DFT results

* scheelite-type hafnium germanate, carriers: electrons: HSE06 with spin-orbit coupling where it matters, over all directions average electron effective mass 0.85 m_e
* TlSbO<sub>3</sub> (R-3, no. 148): HSE06 with spin-orbit coupling where it matters, over all directions average electron effective mass 0.90 m_e
* ZnSnAsP (I212121): r2SCAN+rVV10 average electron effective mass 0.07 m_e
* Cu2GaAlSe2S2 (C2): r2SCAN, without spin-orbit coupling, over all directions average electron effective mass 0.19 m_e
* SrAl2O4 (P21): HSE06 with spin-orbit coupling where it matters, over all directions average electron effective mass 0.43 m_e
* BaTi2O5 (Pnma): HSE06 with spin-orbit coupling where it matters, over all directions average electron effective mass 2.05 m_e
* BiScS<sub>3</sub> (R3c, no. 161): r2SCAN+rVV10, without spin-orbit coupling, over all directions average electron effective mass 0.99 m_e
* Ag<sub>2</sub>ZnSiO<sub>4</sub> (Pc, no. 7): r2SCAN average electron effective mass 0.35 m_e